Calculated properties

Compound & Symmetry & System & Theory & Remark & Result \\
\hline
RuSi & Pm-3m & Ti dopant on a Ru site (TiRu), rich limits set by the pure elements or spontaneous vacancies, ignoring other compounds & PBEsol on r2SCAN geometries & not checked against measurements & Ti impurity formation energy in the Ru-rich limit, referenced to bulk Ti 0.72 eV; Ti impurity formation energy in the Si-rich limit, referenced to bulk Ti -0.20 eV \\
TiC & Fm-3m & interstitial V & optB86b-vdW on r2SCAN geometries & not checked against measurements & solution energy of V relative to bulk V 6.77 eV \\
WC & P-6m2 & Os dopant on a C site (OsC), rich limits set by the pure elements or spontaneous vacancies, ignoring other compounds & RPBE on r2SCAN geometries & not checked against measurements & Os impurity formation energy in the W-rich limit, referenced to bulk Os 7.91 eV; Os impurity formation energy in the C-rich limit, referenced to bulk Os 8.32 eV \\
HfN & Fm-3m & Rh dopant on a N site (RhN) & optB86b-vdW on r2SCAN geometries & not checked against measurements & Rh impurity formation energy, referenced to bulk Rh and N2 6.19 eV \\